Calculated properties

| compound | case | theory | unit cell dimension a [Å] | b-axis lattice constant [Å] | c-axis length [Å] | crystallographic density D_x [g/cc] | average distance from each atom to its closest neighbor [Å] | minimum first-shell distance around Ga [Å] |
|---|---|---|---|---|---|---|---|---|
| beta-InGaO3 | -1.5% [010] uniaxial strain | PBEsol | 13.09 | 3.184 | 6.029 | 6.275 | 1.899 | 1.829 |